* NpCuF6 in P-1, No. 2: r²SCAN conduction-band effective mass 6.90 m_0
* CoErSi2 in Cmcm, No. 63: r²SCAN avg. Bader vol. (Er) 14.9 Å3, avg. Bader vol. (Co) 14.7 Å3, avg. Bader vol. (Si) 16.6 Å3
* CsTlWCl6 in P312: r2SCAN+U+rVV10 absolute value of the spin moment μ_S at the W site (SOC included) 1.23 μ_B
* Sc6CoZn3 in P21/m: r²SCAN plasma frequency 1.48 eV, v_F,rms 1.60 ×10⁵ m/s, electrical resistivity times electron MFP 40.2 ×10⁻¹⁶ Ω m², min. plasma freq. 1.32 eV, maximum plasma frequency 1.62 eV, ρλ product along the best axis 34.0 ×10⁻¹⁶ Ω m²
* NpAlCaO6 in P-31c, No. 163: r²SCAN ab-plane effective electron mass 24 m_0, conduction-band effective mass along c 45 m_0
* Zn2VO7P in Cm, No. 8: r²SCAN hole eff. mass (21° from [101]) 1.1 m_0, b-axis hole mass m_h,b 1.6 m_0, hole eff. mass (4° from [10−1]) 5.6 m_0
* CaAgZnIn in F-43m: r²SCAN unscreened Drude plasma energy 5.82 eV, lowest plasmon frequency 10.54 eV, localized surface plasmon resonance quality factor −ε_1/ε_2 at 633 nm 1.5, solar absorptance α_s (opaque) 29 %, daylight transmittance of a 10 nm film 29 %, average interband dielectric loss factor ε″ over the 800–2500 nm band 31
* Bi2IrCa in P4/nmm, No. 129: r2SCAN+rVV10 average Ca Bader charge 1.37 e, average Ir Bader charge -0.95 e, average Bi Bader charge -0.21 e
* ZnSc4N2S in P-6m2: r²SCAN ε_2^inter(3 eV) 7.4, ε_2^inter(5 eV) 7.3
* CuCs2Br7 in I4/mmm, No. 139: r2SCAN + spin-orbit coupling r2SCAN-calculated gap including spin-orbit effects 0.58 eV
* C10H8N2OS2 in P-1, No. 2: r2SCAN+rVV10 energy offset between the first and second valence bands 0.00 eV
* ZnPt2ScLa in I-4m2, No. 119: r²SCAN DOS at E_F with SOC 0.67 per eV per atom, binding energy per atom relative to free atoms (SOC included) 4.98 eV per atom